The (1 0 0) surface of ordered CdSe<sub>0.8</sub>Te<sub>0.2</sub> (I-4) (4.9 Å thick) was studied in r²SCAN+D3(BJ), where its E<sub>vac</sub> − E<sub>VBM</sub> equals 5.8 eV.
V<sub>Pt</sub> (q = 0) (site 2 of 3) in Au1 Mg2 Pt5 (Pbam) (32-atom cell, chemical potentials of the pure elements) was studied in LDA (remark: doubtful: it includes the strain energy of another functional's geometry), where its ΔE<sub>f</sub> equals 2.1 eV.
Within LDA, the (1 0 0) surface of As2 Ga1 Ni7 (I4/mmm) (5.4 Å thick) (remark: doubtful: the cells may differ in a second way, such as a distortion that only some of them made, so their differences needn't come from the stated change) is found to have an E<sub>vac</sub> − E<sub>F</sub> of 4.7 eV.
The (1 1 0) surface of Mo5 Ta1 W4 (P4/mmm) (8.9 Å thick) was studied in PBEsol, where its surface energy σ equals 3.3 J m-2.